Computed values

Hf3ZrO8 (Amm2) was studied in GGA-PBEsol (remark: doubtful), where its hole mass (harmonic mean over directions) equals 1.270 m_e.
vacancy-ordered double perovskite Rb2SnBr6 (Fm-3m) was studied in r²SCAN (remark: doubtful), where its hole mass (harmonic mean over directions) equals 1.178 m_e.
Within PBE+D3(BJ)+SOC, ordered Sn0.5Si0.5O2 (Pc) is found to have a hole mass (harmonic mean over directions) of 4.849 m_e.
Within GGA-PBEsol, HfSi4C5 (I-4) is found to have a hole mass (harmonic mean over directions) of 1.253 m_e, a shear modulus (Hill average) of 105.8 GPa, a Young's modulus (Hill average) of 270.4 GPa, an elastic constant C11 of 319.1 GPa and an elastic constant C12 of 131.6 GPa.
Within GGA-PBEsol, BaSi6N8 (Imm2) (+3.6% shear strain between [001] and [010]) is found to have a hole mass (harmonic mean over directions) of 1.765 m_e, an energy relative to the unstrained cell of 3.610 meV/atom and a shear stress of 2.704 GPa.
CaCH2O3Cl (C2/m) (+2% biaxial strain in the (001) plane) was studied in GGA-PBEsol (remark: doubtful), where its hole mass (harmonic mean over directions) equals 3.323 m_e.
ordered In0.5Ga0.5Se0.25Te0.75 (Fmm2) (+3% biaxial strain in the (100) plane) was studied in r²SCAN, where its hole mass (harmonic mean over directions) equals 0.433 m_e, its energy relative to the unstrained cell equals 5.160 meV/atom and its mean in-plane stress, positive in tension equals 0.885 GPa.
Within GFN1-xTB (tight binding), SnSi5C6 (Cm) (-0.75% uniaxial strain along [001]) is found to have a hole mass (harmonic mean over directions) of 1.335 m_e, an energy relative to the unstrained cell of 0.836 meV/atom and a uniaxial stress, positive in tension of -3.043 GPa.
Within GGA-PBE, InGaAl2O6 (R3) (remark: doubtful) is found to have a hole mass (harmonic mean over directions) of 1.788 m_e.
Within r²SCAN, Ba3Sn2TiO9 (P4/mmm) (-1.6% biaxial strain in the (100) plane) (remark: doubtful) is found to have a hole mass (harmonic mean over directions) of 1.316 m_e.
Sr3HfZrO7 (I4mm) was studied in GGA-PBEsol, where its hole mass (harmonic mean over directions) equals 1.361 m_e.
Within SCAN, AlInN2 (P4/mmm) (on the lattice of ScInN2) (remark: doubtful) is found to have a hole mass (harmonic mean over directions) of 0.447 m_e.
InAl5N6 (Cm) (-1.2% biaxial strain in the (100) plane) was studied in r²SCAN (remark: doubtful), where its hole mass (harmonic mean over directions) equals 1.045 m_e.
ordered CuIn0.5Al0.5O2 (C2/m) was studied in GGA-PBE (remark: doubtful), where its hole mass (harmonic mean over directions) equals 3.487 m_e.
MgLa2TiO6 (P21/c) (+0.75% shear strain between [010] and [100]) was studied in DFT-LDA (remark: doubtful), where its hole mass (harmonic mean over directions) equals 1.151 m_e.
Within GGA-PBEsol, BAlN2 (P-4m2) (remark: doubtful) is found to have a hole mass (harmonic mean over directions) of 0.710 m_e.
half-Heusler HfPtGe (F-43m) was studied in DFT-LDA, where its hole mass (harmonic mean over directions) equals 0.283 m_e.
Within r²SCAN, Ca3P4 (Fdd2) is found to have a hole mass (harmonic mean over directions) of 1.314 m_e.
Ca3AsSb (Pmm2) was studied in vdW-DF-cx (remark: doubtful), where its hole mass (harmonic mean over directions) equals 0.653 m_e.
Within GGA-PBE, Mg2ZnO3 (P-3m1) (+3% uniaxial strain along [0001], other dimensions held) is found to have a hole mass (harmonic mean over directions) of 1.066 m_e, an energy relative to the unstrained cell of 8.067 meV/atom and a uniaxial stress, positive in tension of 9.059 GPa.
Ag2YInTe4 (I-4) was studied in DFT-LDA (remark: doubtful), where its hole mass (harmonic mean over directions) equals 0.624 m_e.
HfGeO4 (Cmmm) was studied in SCAN, where its hole mass (harmonic mean over directions) equals 1.726 m_e.
Within GGA-PBEsol, MgZnSiO4 (Imma) is found to have a hole mass (harmonic mean over directions) of 1.128 m_e.
Within mBJ, AlLuO3 (P-3m1) is found to have a hole mass (harmonic mean over directions) of 1.661 m_e.
HfSi3O8 (P2/m) was studied in r²SCAN, where its hole mass (harmonic mean over directions) equals 1.603 m_e.
InGaN2 (Cm) was studied in GGA-PBEsol, where its hole mass (harmonic mean over directions) equals 0.171 m_e.
Within GGA-PBE, InGa2AlO6 (R3) (+1% biaxial strain in the (0001) plane, other dimensions held) (remark: doubtful) is found to have a hole mass (harmonic mean over directions) of 1.764 m_e.
Within PBEsol+D3(BJ), MgZn2S2Se (P3m1) is found to have a hole mass (harmonic mean over directions) of 0.343 m_e.
ordered CuAl0.5Ga0.5S2 (I-4) was studied in PBE+D3, where its hole mass (harmonic mean over directions) equals 0.533 m_e.
Within AM05, SnSi2O6 (C2) (at 8 GPa) (remark: doubtful) is found to have a hole mass (harmonic mean over directions) of 2.931 m_e.
ordered GeS0.25Se0.75 (Pm) (+1% uniaxial strain along [010], other dimensions held) was studied in GGA-PBE (remark: doubtful), where its hole mass (harmonic mean over directions) equals 0.571 m_e.
Ba2ZrSnO6 (P4/mmm) (on the lattice of Pb2ZrSnO6) was studied in mBJ, where its hole mass (harmonic mean over directions) equals 1.775 m_e.